Calculations on Mn2ZnGe (space group #123) with DFT (r2SCAN) yield an imaginary part of the interband dielectric function at 3 eV of 17 and an imaginary part of the interband dielectric function at 5 eV of 9.6.
Calculations on LaMgCuAu (space group #216) with DFT (r2SCAN) yield an imaginary part of the interband dielectric function at 0.5 eV of 39, an imaginary part of the interband dielectric function at 0.75 eV of 33, an imaginary part of the interband dielectric function at 1 eV of 28, an imaginary part of the interband dielectric function at 1.25 eV of 23, an imaginary part of the interband dielectric function at 1.5 eV of 23 and an imaginary part of the interband dielectric function at 2 eV of 12.
With DFT (r2SCAN), we obtain for Y3AuAl3Ge2 (space group #189) an imaginary part of the interband dielectric function at 3 eV of 17 and an imaginary part of the interband dielectric function at 5 eV of 7.2.
Calculations on Pd3AgGa2 (space group #123) with DFT (r2SCAN) yield an imaginary part of the interband dielectric function at 3 eV of 7.5 and an imaginary part of the interband dielectric function at 5 eV of 6.3.
With DFT (r2SCAN), we obtain for Pd8AuBi2 (space group #12) an imaginary part of the interband dielectric function at 3 eV of 12 and an imaginary part of the interband dielectric function at 5 eV of 6.1.
With DFT (r2SCAN), we obtain for NiPdZn2 (space group #123) an imaginary part of the interband dielectric function at 0.5 eV of 22, an imaginary part of the interband dielectric function at 0.75 eV of 25, an imaginary part of the interband dielectric function at 1 eV of 19, an imaginary part of the interband dielectric function at 1.25 eV of 17, an imaginary part of the interband dielectric function at 1.5 eV of 16 and an imaginary part of the interband dielectric function at 2 eV of 14.
With DFT (r2SCAN), we obtain for Pd2Pt3Cu (space group C2/c) an imaginary part of the interband dielectric function at 0.5 eV of 185, an imaginary part of the interband dielectric function at 0.75 eV of 108, an imaginary part of the interband dielectric function at 1 eV of 63, an imaginary part of the interband dielectric function at 1.25 eV of 39, an imaginary part of the interband dielectric function at 1.5 eV of 29 and an imaginary part of the interband dielectric function at 2 eV of 19.
With DFT (r2SCAN), we obtain for Sc2MoNi9 (space group #123) an imaginary part of the interband dielectric function at 0.5 eV of 39, an imaginary part of the interband dielectric function at 0.75 eV of 43, an imaginary part of the interband dielectric function at 1 eV of 39, an imaginary part of the interband dielectric function at 1.25 eV of 45, an imaginary part of the interband dielectric function at 1.5 eV of 52 and an imaginary part of the interband dielectric function at 2 eV of 41.